crystal  system  theory  greatest force pulling the Br back [eV/Å]  rise of the Br at the greatest force [Å]  angle of its flight from the normal (as the Br comes clear) [degrees]  kinetic energy of its lateral motion (as the Br comes clear) [eV]  kinetic energy of the slab (as the Br comes clear) [eV]  largest displacement in the slab (as the Br comes clear) [Å]
hydrogen-terminated silicon (100)-(2×1) with singly capped dimer atoms and 5.1 × 10¹⁴ cm⁻² of bromine in place of hydrogen  recoil ejection of Br from the surface, 4.909 eV Br recoil perpendicular to and away from the surface, outermost site, 1 Br–Si surface bond, cell area 1.18 nm², 0 K, one run  r2SCAN molecular dynamics  2.33  0.74  18  0.05  0.60  0.33